First-principles data

| crystal | case | method | remark | result |
|---|---|---|---|---|
| hydroxylated monoclinic HfO2(-111), with 2.3 terminal OH, 2.3 bridging OH and 2.3 H2O per nm² | O atom (in C9H21O3Ti; bonded to C and Ti; one of 2 alike) of the adsorbed product of the step O-H* + Ti(OiPr)4 → O-Ti(OiPr)3* + iPrOH, coverage 0.76 per nm² | r2SCAN+rVV10 | the product may have lower forms | bond length O-C 1.42 Å; bond length O-Ti 1.80 Å; height above the adsorbate-free surface's top heavy atom 1.5 Å |
| OH-terminated amorphous Al2O3 (7.2 OH nm⁻²) | O atom (in a molecule with no bond to the surface; bonded to C; one of 3 alike) of intact adsorbed tricarbonyl(2,3-dimethylbutadiene)ruthenium, coverage 0.90 per nm² | r2SCAN+rVV10 | one small patch, and a learned potential made the glass; the surface is metastable, as it has a lower form | bond length O-C 1.14 Å; height above the adsorbate-free surface's top heavy atom 4.2 Å |